Simulation summary

structurally distorted (100)-oriented cubic TaN with a bare surface, surface Ta atom (bonded to H and 5 N; 0.5 Å below the adsorbate-free surface's top heavy atom) beside reacted SiHMe3 (split into C3H9Si (on N) and H (on Ta)), adsorbed at a surface density of 0.65 × 10¹⁴ per cm² by r²SCAN ΔSCF on r²SCAN+rVV10 geometries (remark: its lab check passed, but had no case like this; the thin slab distorts; the surface is metastable, as it has a lower form; the slab is probably too thin, so it may be 0.4 eV off; other products may be lower) → core-level Ta 4f7/2 binding-energy shift (relative to the substrate's own line) -0.39 eV, initial-state part of the Ta 4f7/2 shift (relative to the substrate's own line) -0.54 eV, final-state (screening) part of the Ta 4f7/2 shift (relative to the substrate's own line) 0.15 eV
Si(CH3)2(OC(CF3)(CHC(CF3)(O))) adsorbed on Ir(111) by rev-vdW-DF2 (remark: this method missed its lab check) → formation energy (against CH4(g), SiH4(g), H2O(g), HF(g) and H2(g)) 6.80 eV
amorphous SiO2 with 4.1 OH per 100 Å² of surface, reaction nPrCOOH → C4H7O2* + H* (by O-H scission, opening one of the surface's Si-O bonds; nPrCOOH = butanoic acid), lateral cell area: 1.45 nm² by rev-vdW-DF2//r²SCAN+rVV10 (remark: r2SCAN+rVV10 missed its lab check on barriers; one patch of a glass that a learned potential made; the slab has a lower form) → activation barrier (from the adsorbed state) 1.33 eV, transition-state energy (relative to the separated reactants) 0.08 eV
the gas-phase dissociative ionization e⁻ + BHMeCl → BMeCl + H⁺ + 2 e⁻ by ωB97M-V//ωB97X-D3(BJ) (remark: not checked against measurements) → thermochemical threshold energy at 0 K 17.94 eV
gas-phase dissociative electron attachment e⁻ + AlMe(NHtBu) → Al(NHtBu) + CH3⁻ by ωB97M-V//ωB97X-D3(BJ) (remark: not checked against measurements) → thermochemical threshold energy at 0 K 1.49 eV
reaction [Ni(C3H3O4)(H2O)4]⁺(aq) ⇌ [Ni(C3H2O4)(H2O)4](aq) + H⁺(aq), ligand, in any protonation state: malonate by ωB97M-V/SMD//B3LYP-D4 with no outer waters and a literature proton hydration energy (remark: this method missed its lab check; the method's mean absolute error on like measurements is 4.1 log units) → pKa at 25 °C -0.3, standard Gibbs energy of reaction at 25 °C -1.6 kJ/mol
the transition state of the gas-phase addition MoO2Cl2 + HCHO → Mo(HCOO)(OH)Cl2, triplet path, step 2 of 2 by ωB97X-D3(BJ) → magnitude of the imaginary frequency 2122 cm-1, total Hirshfeld charge on the first reactant's atoms -0.10 e, net spin population on the first reactant's atoms 1.27
Cu (space group Fm-3m), jump of one solute Ni atom into a neighboring Cu vacancy, jump vector (0, 0.5, 0.5) in fractional coordinates, jump length 2.53 Å by r²SCAN + a wind-force scattering model (remark: this method missed its lab check) → electron-wind coefficient K, the wind's effective charge times the resistivity (negative if pushed along the electron flow) (current along the jump) -162 μΩ cm
regular Si-Si bond with added F near the interface of Si4O5N2 on Si(001), 1.0 Å from interface 1 on the Si side by HSE06 (remark: one site in one model; the defect moves or rebonds away from this site) → net spin moment (charge state -1) 0.00 μB, length of the F atom's shortest bond, to Si (charge state -1) 1.698 Å, intrinsic atomic orbital (IAO) charge of the F atom (charge state -1) -0.61 e
bare bixbyite In2O3(111), reaction Hf(NMe2)4 → Hf(NMe2)3* + NMe2* (dissociative adsorption), 1.78 nm² slab cell by RPBE//r²SCAN+rVV10 (remark: not checked against measurements; charge probably enters the slab's conduction band, so it's sensitive to the k-mesh and method) → reaction energy (from the separated reactants to the product) -0.14 eV, reaction energy (from the separated reactants to the product, at the best site found) -0.58 eV
amorphous Si2N2O with 1.7 NH2, 3.4 OH and 3.4 NH per nm², SnCl4 adsorbed, 1.18 nm² cell by r²SCAN+rVV10 (remark: one patch of a glass that a learned potential made; the slab has a lower form) → change in the cell's dipole moment on adsorption (positive if its positive end points outward) -0.93 e Å, zero-point correction to the adsorption energy 0.10 eV, harmonic entropy of adsorption (250 °C, 1 bar) -200 J/(mol K)
O vacancy with added H near the amorphous Al2O3/amorphous InGa3Zn2O8 interface, d_int = 0.4 Å (in a-Al2O3, from interface #2) by HSE06 (remark: one site in one model; shallow levels aren't counted; the passivant doesn't stay bonded at the defect; includes a wider rearrangement of the stack) → stable charge across the gap of amorphous InGa3Zn2O8 3 e
amorphous mixed oxide of indium, gallium and zinc in the atomic proportions 1:3:6, O atom (neighbours Ga at 1.81 Å (which has 3 O), Ga at 2.07 Å (5 O), In at 2.16 Å (5 O), Zn at 2.34 Å (5 O); 3.1 Å from the defect) at an O vacancy (charge +1; the missing O was bonded to 2 Ga and 1 Zn; nearest metals Ga at 1.6 Å, Ga at 1.8 Å, Zn at 2.5 Å, Ga at 3.4 Å and Zn at 3.5 Å) by HSE06 on r²SCAN geometries (remark: not checked against measurements; a learned potential made the glass; this form is never the stable one in HSE06) → isotropic ¹⁷O hyperfine coupling -15.1 MHz, principal ¹⁷O hyperfine value (smallest in size) -1.3 MHz, principal ¹⁷O hyperfine value (middle in size) -1.6 MHz, principal ¹⁷O hyperfine value (largest in size) -42.5 MHz
the reaction NHN* → N2* + H* on Ru(10-15) by rev-vdW-DF2 (remark: not checked against measurements) → reaction energy (each species adsorbed separately) -0.23 eV
decomposition of surface-bound Al(CH3)Cl to surface-bound Al(CH3) and chlorine adatom on W(110) by RPBE//rev-vdW-DF2 (remark: this method puts whole depositions too far uphill; a bond is so stretched that an adsorbate may be little more than its pieces) → reaction energy (each species adsorbed separately) -0.40 eV
reactant complex of the gas-phase ligand exchange MoH2Cp2 + AlI3 → MoHCp2I + AlHI2, spin singlet by ωB97X-D3(BJ) → Al-H distance (bond that the reaction forms) 1.95 Å, Al-H Mayer bond order (bond that the reaction forms) 0.18